At the r2SCAN level, a Bi atom occupying a Sn lattice site in chalcopyrite As₂SnZn (#122) (on 1 of 8 sublattice sites) shows a lattice parameter a of 5.890 Å, a c of 11.81 Å, an average nearest-neighbor distance at the 4-coordinate dopant site of 2.782 Å and a per-atom volume change ΔV/V0 of 1.269 %. According to r2SCAN, La₄NiPt₃ (#25) has a lattice parameter a of 3.975 Å, a length of lattice vector b of 4.481 Å and a c of 11.12 Å. According to r2SCAN, BiCoCuSn (#156) has a lattice parameter a of 4.085 Å and a c of 5.168 Å. At the PBEsol level, a Pb atom occupying a Mo lattice site in scheelite-type BaMoO₄ (on 1 of 4 sublattice sites) shows a total spin moment per cell of 2 Bohr magnetons and a highest spin moment of any atom of 0.356 Bohr magnetons. According to HSE06, B₄Cr (#71) has a θD^el of 1367 K. At the HSE06 level, a neutral H interstitial in PdPtSb2 (P-3m1) (36-atom cell, from the pure elements) (remark: doubtful: it includes the strain energy of another functional's geometry) shows an E_form of 1.12 eV. According to HSEsol, the (101) face of Al₂Rh₃W (#123) (t_film = 11.0 Å) has an average DOS within approximately ±0.2 eV of the Fermi level of 0.264 states/eV per atom. At the PET-OMat-S (machine-learned potential) level, the (010) face of BaGe₂Ru₂ (#70) (t_film = 15.7 Å) shows a surface formation energy of 1.27 J/m². At the r2SCAN level, a Zn atom occupying a Cu lattice site (next to 8 Cu and 4 Ta) in Cu₃Ta₂ (#139) (on 1 of 15 sublattice sites) shows an average DOS within approximately ±0.4 eV of the Fermi level of 0.739 states/eV per atom. At the HSEsol level, AgCu₃P₄Se₄ (#6) shows a calculated electronic band gap of 0.00 eV. According to r2SCAN, the (11-20) face of GeN₂SiV₄ (#187) (t_film = 4.4 Å) has a work function Φ of 4.03 eV. According to r2SCAN, a Te atom occupying a S lattice site (next to 3 Sn) in a sheet of S₄Se₂Sn₂Ta (on 1 of 12 sublattice sites) has a lattice parameter a of 3.627 Å, a length of lattice vector b of 19.88 Å, a separation of the outermost nuclei along the surface normal of 3.588 Å, an average nearest-neighbor distance at the 3-coordinate dopant site of 2.885 Å and a relative change in area per atom of 1.243 %. At the HISS level, a neutral Si-on-Mo antisite (site 1 of 2) in Nb2Mo3Si10 (Fmmm) (45-atom cell) shows an average DOS within approximately ±0.4 eV of the Fermi level of 0.157 states/eV per atom. According to GW (G0W0@PBEsol), a Sn atom occupying a Si lattice site in sinoite (N₂OSi₂) (on 1 of 16 sublattice sites) has a calculated largest Eg near the Fermi energy of 6.192 eV and a calculated E_LUMO − E_HOMO of 6.192 eV. At the SevenNet-l3i5 (machine-learned potential) level, a Zr atom occupying a Ta lattice site in CuTa₃ (#223) (on 1 of 24 sublattice sites) shows a substitution energy of 0.22 eV. At the HSEsol level, the (11-20) face of HfN₄Nb₂W (#187) (t_film = 7.4 Å) (remark: doubtful: it includes the strain energy of another functional's geometry) shows a surface formation energy of 2.48 J/m².